Simulation summary

With rev-vdW-DF2, we obtain for HCl adsorbed on Al-terminated Al3Ti(110) precovered with 11.4 Cl per nm² (1.4 nm² cell) (remark: the surface itself rearranges; the layer rearranges into a lower form than its reference; an adsorbed state may be short-lived; the layer has a lower arrangement that the search missed; may include a further rebuilding of the surface) a d(Cl–H) in the adsorbate of 1.30 Å.

With rev-vdW-DF2, we obtain for HCl on Cl-precovered (11.0 nm⁻²) Al-terminated γ-TiAl(110) (slab area 1.37 × 10⁻¹⁴ cm² per cell) (remark: the surface itself rearranges; the layer rearranges into a lower form than its reference; may include a further rebuilding of the surface; the layer is metastable) a d(Cl–H) in the adsorbate of 1.30 Å.